Simulation summary

Formula  Space group  Case  Functional  Result
Cd5HgS5Se  P3m1  at 0.5 GPa  PBE  volume 26.5 Å3/atom
ScMnNiGa2  P4/nmm  -  PBE  total magnetic moment per atom 0.00 μB/atom
RbPbI2Br  Pmmm  at 6 GPa  revTPSS  direction-averaged hole mass mh (harmonic mean) 0.246 m₀
VWO5  Pmn21  +2.4% biaxial strain in the (001) plane, other dimensions held  MACE-MPA-0 (machine-learned potential)  elastic strain energy 13.23 meV atom⁻¹; average in-plane stress (σxx + σyy)/2 (tensile > 0) 5.853 GPa
GeSb2S4  I-4m2  -  r²SCAN  volume 23.0 Å3/atom
CoPtNi2Si4  Pm  -  PBEsol  formation energy from the elements -0.66 eV atom⁻¹
SrHgPI  Pmm2  -  PBE  volume 35.6 Å3/atom
Li2TaNbO6  C2  -  SevenNet-l3i5 (machine-learned potential)  volume 12.7 Å3/atom